Computed values

Ba2IrPdAl4 [Amm2, No. 38] by r2SCAN → states at the Fermi level 0.58 per eV per atom
Cu3ZnCr4O12 [Im-3, No. 204] by r2SCAN+U → states at the Fermi level 0.49 per eV per atom
YNi4Cd [F-43m, No. 216] by r2SCAN → states at the Fermi level 0.49 per eV per atom
Gd2Re3B6 [C2/c] by r2SCAN → states at the Fermi level 0.36 per eV per atom
Rh2Sb [Pnma, No. 62] by r2SCAN → states at the Fermi level 0.62 per eV per atom
Ca7Ni4Sn13 [P4/m, No. 83] by r2SCAN → states at the Fermi level 0.42 per eV per atom
CaPtAs2 [P2/m, No. 10] by r2SCAN → states at the Fermi level 0.099 per eV per atom
Sr4Rh2CuZn [P-6m2, No. 187] by r2SCAN+rVV10 → states at the Fermi level 0.68 per eV per atom
Y5ZrPt6 [Immm] by r2SCAN → states at the Fermi level 0.62 per eV per atom
Ni2Ru2Rh7 [P-1, No. 2] by r2SCAN → states at the Fermi level 1.15 per eV per atom
La5Pt6In11 [Cmmm, No. 65] by r2SCAN → states at the Fermi level 0.25 per eV per atom
Zr2V2C3 [C2/m, No. 12] by r2SCAN → states at the Fermi level 0.45 per eV per atom